First-principles data

At the PET-OMat-S (machine-learned potential) level, Co4Ga3Ge in P4/mmm, no. 123 (+1% strain along the [110] axis, no transverse cell relaxation) shows a lowest ω_opt(Γ) (< 0 if imaginary) of 67.59 cm-1.
According to r2SCAN, Au3NbTe4 in P-43m, no. 215 has a static dielectric constant ε0 of 10.6.